Compound & Symmetry & System & Functional & Result \\
\hline
GePt$_{2}$Si & Pmc2$_{1}$ & +2.25% shear, axes [100] and [001] & GGA-PBE & mean distance to the closest neighbouring atom 2.446 Å; shortest Si nearest-neighbour distance 2.405 Å; longest Si bond length in the first coordination shell 3.011 Å \\
BiSb$_{3}$SeTe$_{5}$ & R3m & +2.25% shear, axes [100] and [010] & PBE+D3(BJ) & mean distance to the closest neighbouring atom 2.997 Å; shortest Bi nearest-neighbour distance 2.883 Å; longest Bi bond length in the first coordination shell 3.221 Å \\
AsBrCuGa & I2$_{1}$2$_{1}$2$_{1}$ & +2.25% shear, axes [100] and [010] & GGA-PBE & mean distance to the closest neighbouring atom 2.435 Å; shortest As nearest-neighbour distance 2.348 Å; longest As bond length in the first coordination shell 2.436 Å \\
C & - & sheet, -3% uniaxial strain along a shortest lattice vector & GGA-PBE & mean distance to the closest neighbouring atom 1.398 Å; vertical distance between the top and bottom atoms 0.000 Å; shortest C nearest-neighbour distance 1.398 Å; longest C bond length in the first coordination shell 1.422 Å; in-plane transverse strain 0.562 % \\
defect chalcopyrite zinc indium selenide & - & +2.25% biaxial strain in (001), no Poisson relaxation & r²SCAN & mean distance to the closest neighbouring atom 2.532 Å; shortest Zn nearest-neighbour distance 2.496 Å; longest Zn bond length in the first coordination shell 2.496 Å \\
AuCuSn2 & P-3m1 & -2.4% biaxial strain in the (10-10) plane, other dimensions held & GGA-PBE & mean distance to the closest neighbouring atom 2.666 Å; shortest Cu nearest-neighbour distance 2.604 Å; longest Cu bond length in the first coordination shell 2.733 Å \\
C$_{4}$Ta$_{3}$W & R$\bar{3}$m & uniaxially strained by +2% along [0001], zero transverse strain & GGA-PBEsol & mean distance to the closest neighbouring atom 2.216 Å; shortest Ta nearest-neighbour distance 2.224 Å; longest Ta bond length in the first coordination shell 2.237 Å \\
WMo2VS8 & Pmm2 & -2.25% biaxial strain in the (100) plane, other dimensions held & PBE+D3(BJ) & mean distance to the closest neighbouring atom 2.361 Å; shortest S nearest-neighbour distance 2.333 Å; longest S bond length in the first coordination shell 2.399 Å \\
AlIn$_{3}$O$_{6}$ & R3 & keeping the Ti$_{3}$AlO$_{6}$ lattice & GGA-PBEsol & mean distance to the closest neighbouring atom 1.879 Å; avg. NN distance at the In site (6 neighbors) 2.088 Å \\
YScAl2O6 & P-3m1 & +1% biaxial strain in the (10-10) plane, other dimensions held & GGA-PBE & mean distance to the closest neighbouring atom 1.950 Å; shortest Al nearest-neighbour distance 1.862 Å; longest Al bond length in the first coordination shell 1.952 Å \\
InAlBN3 & P-3m1 & on the lattice of GaAlBN3 & rVV10 & mean distance to the closest neighbouring atom 1.936 Å; avg. NN distance at the In site (3 neighbors) 2.809 Å \\
CaO$_{6}$SrTa$_{2}$ & Imm2 & -3.6% biaxial strain in (001), no Poisson relaxation & r²SCAN & mean distance to the closest neighbouring atom 2.067 Å; shortest Sr nearest-neighbour distance 2.436 Å; longest Sr bond length in the first coordination shell 3.248 Å \\
Ti3P-type SiTa$_{3}$ & - & uniaxially strained by +1.6% along [001], zero transverse strain & r²SCAN & mean distance to the closest neighbouring atom 2.588 Å; shortest Ta nearest-neighbour distance 2.580 Å; longest Ta bond length in the first coordination shell 3.257 Å \\
BiLaO$_{6}$Ti$_{2}$ & R32 & +1.6% biaxial strain in (0001), no Poisson relaxation & r²SCAN & mean distance to the closest neighbouring atom 2.116 Å; shortest La nearest-neighbour distance 2.455 Å; longest La bond length in the first coordination shell 2.779 Å \\
HfO$_{6}$Sr$_{2}$Ti & Pmm2 & +1.5% shear, axes [010] and [100] & GGA-PBEsol & mean distance to the closest neighbouring atom 2.087 Å; shortest O nearest-neighbour distance 1.838 Å; longest O bond length in the first coordination shell 2.064 Å \\
lutetium orthoniobate & Cmmm & keeping the LaNbO$_{4}$ lattice & GGA-PBE & mean distance to the closest neighbouring atom 2.102 Å; avg. NN distance at the Lu site (6 neighbors) 2.346 Å \\
HgCd2STe2 & P3m1 & on the lattice of HgZn2STe2 & GGA-PBE & mean distance to the closest neighbouring atom 2.607 Å; mean distance between the Cd site and its first-shell neighbors 2.573 Å \\
AlNaZn$_{3}$ & P6/mmm & keeping the NaPt$_{3}$Al lattice & r²SCAN & mean distance to the closest neighbouring atom 2.629 Å; avg. NN distance at the Zn site (2 neighbors) 2.544 Å \\
MnC2O6 & P21/c & +2.4% biaxial strain in the (001) plane, other dimensions held & r2SCAN+D3(BJ) & mean distance to the closest neighbouring atom 1.353 Å; shortest O nearest-neighbour distance 1.269 Å; longest O bond length in the first coordination shell 1.301 Å \\
LiNaNbO$_{6}$Ta & R3 & -2.4% biaxial strain in (0001), no Poisson relaxation & GGA-PBE & mean distance to the closest neighbouring atom 1.957 Å; shortest Li nearest-neighbour distance 2.108 Å; longest Li bond length in the first coordination shell 2.234 Å \\
PtSe$_{4}$Sn & P$\bar{3}$m1 & uniaxially strained by +1.5% along [11$\bar{2}$0], zero transverse strain & PBE+D3(BJ) & mean distance to the closest neighbouring atom 2.630 Å; shortest Se nearest-neighbour distance 2.537 Å; longest Se bond length in the first coordination shell 2.742 Å \\
Ga$_{2}$Hf$_{2}$InN$_{5}$ & R$\bar{3}$m & keeping the Sc$_{2}$InHf$_{2}$N$_{5}$ lattice & GGA-PBE & mean distance to the closest neighbouring atom 2.259 Å; avg. NN distance at the Ga site (6 neighbors) 2.234 Å \\
scheelite-type calcium molybdenum oxide & I4$_{1}$/a & -1.5% biaxial strain in (001), no Poisson relaxation & r²SCAN & mean distance to the closest neighbouring atom 1.880 Å; shortest O nearest-neighbour distance 1.773 Å; longest O bond length in the first coordination shell 1.773 Å \\
Sn5S3Se7 & Cm & +6.75% shear strain between [010] and [100] & PBE+D3(BJ) & mean distance to the closest neighbouring atom 2.644 Å; shortest Se nearest-neighbour distance 2.680 Å; longest Se bond length in the first coordination shell 2.768 Å \\